DFT results

CuMn2S4 (Fd-3m) / DFT (r2SCAN) / highest magnetic moment on any atom 3.54 μB / μ_0M_s 0.67 T / absolute spin polarisation at the Fermi level 100 % / energetic preference for ferromagnetism over the lowest-lying alternative ordering 30 meV per magnetic atom
Y2Fe5Ni3B2 (P6mm) / DFT (r2SCAN) / highest magnetic moment on any atom 2.93 μB / μ_0M_s 0.00 T / absolute spin polarisation at the Fermi level 0.00 % / energetic preference for ferromagnetism over the lowest-lying alternative ordering -12 meV per magnetic atom